Calculated properties

HSE06 ΔSCF on r²SCAN+rVV10 geometries predicts that an I atom (bonded to Ga of the surface) of reacted SiH2I2 (split into SiH2 (on O) and 2 × I (on Ga)) on bare (010) face of beta-Ga2O3 (adsorbed at a surface density of 0.73 × 10¹⁴ per cm²) (remark: not checked against measurements; the surface is metastable, as it has a lower form; other products may be lower) has a core-level I 3d5/2 binding-energy shift (relative to I bonded to Si in gaseous SiH2I2) of -1.55 eV.

r²SCAN ΔSCF on r²SCAN+rVV10 geometries gives an I atom (bonded to Ti, and to Co and Si of the surface; one of 2 alike) of intact adsorbed TiI4 on adsorbate-free CoSi2(111) cut to expose an intact Si-Co-Si sandwich layer (adsorbed at a surface density of 0.91 × 10¹⁴ per cm²) (remark: not checked against measurements; partly dissociated, with a bond stretched by over 18%; at best metastable, as a reacted form is lower) a core-level I 3d5/2 binding-energy shift (relative to I bonded to Ti in gaseous titanium tetraiodide, after adding the adsorbate-free surface's work function) of -1.15 eV, an initial-state part of the I 3d5/2 shift (relative to I bonded to Ti in gaseous titanium tetraiodide, after adding the adsorbate-free surface's work function) of 1.22 eV and a final-state (screening) part of the I 3d5/2 shift (relative to I bonded to Ti in gaseous titanium tetraiodide, after adding the adsorbate-free surface's work function) of -2.37 eV.

PBEsol ΔSCF on r²SCAN+rVV10 geometries predicts that an I atom (bonded to Si; accepting an H bond from O; one of 3 alike) of intact adsorbed SiI4 on amorphous HfO2 with 6.7 OH groups/nm² (adsorbed at a surface density of 0.84 × 10¹⁴ per cm²) (remark: not checked against measurements; one small patch, and a learned potential made the glass; at best metastable, as a reacted form is lower) has a core-level I 3d5/2 binding-energy shift (relative to I bonded to Si in gaseous SiI4) of -3.18 eV.

PBEsol ΔSCF on r²SCAN+rVV10 geometries predicts that an I atom (bonded to Al; accepting 2 H bonds from O; one of 3 alike) of intact adsorbed AlI3 on hydroxylated α-Al2O3(0001) slab carrying 15.3 bridging OH groups per square nanometer of surface (adsorbed at a surface density of 0.73 × 10¹⁴ per cm²) (remark: not checked against measurements) has a core-level I 3d5/2 binding-energy shift (relative to I bonded to Al in gaseous AlI3) of -3.71 eV.